First-principles data

| compound | space group | theory | mean hole mass [mₑ] |
|---|---|---|---|
| Mo₂BiAgO₈ | C2/m, No. 12 | r2SCAN+rVV10, averaged at 300 K | 2.77 |
| GaMg₂PN₄ | Pc, No. 7 | r2SCAN+rVV10, without spin-orbit coupling, averaged at 300 K, over all directions | 1.57 |
| Ga₄SiS₄ | Pa-3, No. 205 | r2SCAN, averaged at 300 K, over all directions | 1.04 |
| Mo₂PbTl₂O₈ | R-3m, No. 166 | r2SCAN+rVV10, without spin-orbit coupling, averaged at 300 K, over all directions | 1.79 |